Task: estimate the r2SCAN meta-GGA result for a Sb atom occupying an As lattice site in CsAsH (C2/m) (site fraction 1/12).
Answer: lattice constant a 12.25 Å, lattice constant b 5.727 Å, lattice constant c 5.152 Å, mean distance from the doped site to its nearest neighbour 1.742 Å and change in volume per atom 1.631 %

Task: estimate the PBEsol+D3 result for a neutral Al vacancy defect (site 4 of 5) in GaAl5P2As4 (P3m1) (supercell size: 48 atoms) (remark: doubtful: the moment doesn't fit the electron count, so bands are partly filled on this k-mesh).
Answer: net spin moment of the cell 1.11 μB and largest spin moment on one atom 0.176 μB

Task: estimate the r²SCAN+D3(BJ) result for the (100) surface of Zr2TiN2 (C2/m) (9.2 Å film).
Answer: work function 2.87 eV

Task: estimate the HSEsol result for a (100) slab of HfTi2C3 (I4/mmm) (d_slab = 9.4 Å).
Answer: density of states within about 0.2 eV of the Fermi level 0.229 states/eV per atom

Task: estimate the EAM (force field) result for the (100) surface of Ag2Al (P4/nmm) (4.3 Å film).
Answer: surface energy 1.13 J/m²

Q: What does PET-OMAD-S+D3(BJ) (machine-learned potential) give for a neutral Ga vacancy (site 4 of 6) in InGa6Sb7 (P1) (28-atom cell, from the pure elements)?
A: The formation energy is 1.84 eV.

Q: What does HSE06 hybrid DFT give for Mg2InAl3O8 (C2/m)?
A: The computed widest gap near the Fermi level is 5.338 eV and the computed gap between filled and empty levels is 5.338 eV.

Q: What does DFT (PBEsol) give for a (10-10) film of Zr8NO2 (about 12 Å thick (on the ordered crystal's own axes), with S for the outermost O)?
A: The density of states within about 0.2 eV of the Fermi level is 0.936 states/eV per atom.

Task: estimate the DFT (PBEsol) result for an In atom occupying a Co lattice site in Heusler MnCo2Si (x_In = 25%).
Answer: mean distance from the doped site to its 8 nearest neighbours 2.756 Å and change in volume per atom 18.62 %

Q: What does HISS give for TiAl2 (I41/amd)?
A: The density of states within about 0.4 eV of the Fermi level is 0.302 states/eV per atom.

Q: What does HSEsol give for the neutral W self-interstitial in ditungsten trinitride (Cm) (supercell size: 30 atoms) (remark: doubtful: the average over energy may be far from the value at the Fermi level itself, and can even change the other way)?
A: The density of states within about 0.4 eV of the Fermi level is 0.080 states/eV per atom.

Q: What does PET-OMAD-S (machine-learned potential) give for a (110) slab of Ca3AgIn2 (P4/mmm) (d_slab = 7.8 Å)?
A: The surface energy is 0.60 J/m².